NH3(ads) → NH2(ads) + H(ads) on Ru(0001) with 1.3 nm⁻² of preadsorbed 1,5-cyclooctadiene (1.59 nm² cell, cod: 1,5-cyclooctadiene) was studied in rev-vdW-DF2 (remark: this method missed its lab check on clean surfaces' barriers; the clean surface's cell may differ in width), where its ΔE_a,app (covered − clean), with gas-phase reference states equals 0.21 eV.
Within rev-vdW-DF2, the reaction Rh(CH2CHCHCH2)(Cp)* + O* → Rh(cyclo[CCHCHCHCH])(CH2CHCHCH2)* + OH* on Rh(211) precovered with 7.9 O per nm² (1.78 nm² cell) (remark: this method missed its lab check on clean surfaces' barriers; the barrier may be too high, as the path starts above the reactants' lowest state; the surface itself rearranges; the layer rearranges into a higher form than its reference, and a lower one may exist; the clean surface's cell may differ in width; it binds differently on the clean surface) is found to have a ΔE_a,app (covered − clean), with gas-phase reference states of 3.04 eV.
the reaction Ir(cod)(Cp)* + O* → Ir(cyclo[CCHCHCHCH])(cod)* + OH* on Ir(111) precovered with 7.4 O per nm² (1.61 nm² cell, cod: 1,5-cyclooctadiene) was studied in RPBE//rev-vdW-DF2 (remark: a lower path, on which other bonds change too, may exist; the clean surface's cell may differ in width; the clean surface's value is doubtful), where its ΔE_a,app (covered − clean), with gas-phase reference states equals 0.65 eV.
Within rev-vdW-DF2, the surface reaction (CH3)3CNH2_ads → (CH3)3CNH_ads + H_ads on Mo(110) with 10.7 × 10¹⁴ cm⁻² of preadsorbed F (slab cell with a surface area of 1.12 nm²) (remark: this method missed its lab check on clean surfaces' barriers; the layer has a lower arrangement that the search missed; the layer rearranges into a higher form than its reference, and a lower one may exist) is found to have a ΔE_a,app (covered − clean), with gas-phase reference states of 0.18 eV.
Within rev-vdW-DF2, the reaction SiH3CH3* → CH3* + SiH3* on Co/Si-terminated CoSi(100) precovered with 4.3 PF3 per nm² (1.17 nm² cell) (remark: this method missed its lab check on clean surfaces' barriers; the clean surface's value is doubtful) is found to have a ΔE_a,app (covered − clean), with gas-phase reference states of 0.58 eV.